DFT results

AlCdAgTe₃ (No. 122); r2SCAN meta-GGA; net magnetic moment 0.00 μB per atom
Ti5Sn3O (P63/mcm), (11-22) surface; r2SCAN meta-GGA; work function 4.01 eV
HfNb2C2 (Immm), (001) surface; r2SCAN meta-GGA; surface energy 2.91 J/m²
Sc3CoGa5 (Amm2); r2SCAN meta-GGA; formation energy -0.60 eV per atom
SrPrCuSe3 (Pnma), (001) surface; r2SCAN+rVV10; surface energy 0.70 J/m²
SnMnTl₂Te₄ (No. 121); PBEsol+U, on the structure from r2SCAN+rVV10, of the electrons alone, at long wavelengths; birefringence 0.100; refractive index 3.725
WSrN₃ (No. 1); r2SCAN meta-GGA; formation energy -0.82 eV per atom
Zn₅Se₄S (No. 156); a fit to the RPA's screening (on r2SCAN's bands); inverse range of the screening 1.23 Å⁻¹
RbPSe3 (P3121); HSE06 with spin-orbit coupling where it matters, averaged at 300 K, over all directions; mean hole mass in HSE06 2.34 mₑ
CaBaF₄ (No. 36); HSE06 hybrid DFT; calculated band gap 8.51 eV
double perovskite PtNiLa₂O₆(100); r2SCAN meta-GGA; surface energy 1.45 J/m²
In₃Ti₁₀Sb₃(101̄0) (No. 189); r2SCAN meta-GGA; work function 4.33 eV